Computed values

Compound  Symmetry  Case  Theory  Remark  Formation enthalpy [eV per atom]  observed
AlSc2YN4  P2/m  -  PET-OMAD-S (machine-learned potential)  -  -1.7  -
AlB5N5P  P3m1  -  DFT-LDA  doubtful: it includes the strain energy of another functional's geometry  -0.7  -
Pb3ZrNb2O9  Pmm2  -  SevenNet-l3i5 (machine-learned potential)  -  -2.1  -
Pd4Fe2GeSi  P4/mmm  -  DFT-LDA  not the ground state  -0.2  -
ZnSc2O4  R3m  -  MACE-MPA-0 (machine-learned potential)  -  -3.0  -
CuLuNI  P3m1  -  DFT (PBEsol)  -  -0.9  -
In3AgAu  C2  -  DFT (PBEsol)  -  -0.1  -
Ge2GaSbTe5  R3m  -  DFT-LDA  doubtful: it includes the strain energy of another functional's geometry  -0.1  -
ReSnS2Se2  P3m1  -  PET-OMat-S (machine-learned potential)  doubtful: it includes the strain energy of another functional's geometry  -0.1  -
Sc4In3N7  R-3m  R-3m order with 14% unlike pairs  PET-OMAD-S (machine-learned potential)  -  -1.1  -
Al3BAs4  P-43m  -  r2SCAN+D3(BJ)  -  -0.3  -
NbSr3LiO6  R-3c  -  SevenNet-l3i5 (machine-learned potential)  -  -2.7  -
CuNi  P4/nmm  -  DFT (r2SCAN)  doubtful: it includes the strain energy of another functional's geometry  0.0  -
ScB2N3  Cm  -  PET-OMat-S (machine-learned potential)  doubtful: it includes the strain energy of another functional's geometry  -1.0  -
Al2In3NP4  R3m  -  PET-OMAD-S (machine-learned potential)  -  -0.3  -
InAlSb2  P-4m2  -  DFT (PBEsol)  -  -0.1  -
β-quartz germanium(IV) oxide  P6222  -  DFT-LDA  doubtful: it includes the strain energy of another functional's geometry  -1.7  GeO2 (phase not stated): formation enthalpy = -580 kJ/mol (298 K)
BiHgO2  P63/mmc  -  MACE-MPA-0 (machine-learned potential)  doubtful: it includes the strain energy of another functional's geometry  -0.8  -
HfZr2TiN4  C2/m  -  vdW-DF-cx  doubtful: it includes the strain energy of another functional's geometry  -2.2  -
Co6ZrGe3Si3  P-6m2  -  PET-OMat-S (machine-learned potential)  -  -0.4  -
Cu2LiRbTe2  P-3m1  -  DFT (PBE)  -  -0.6  -
ScGa2BN4  P3m1  -  DFT (r2SCAN)  -  -0.7  -
Zr3TiO8  Pmm2  -  r2SCAN+D3(BJ)  doubtful: it includes the strain energy of another functional's geometry  -3.6  -
Zr3HfSe8  P-4m2  -  SevenNet-0 (machine-learned potential)  -  -1.2  -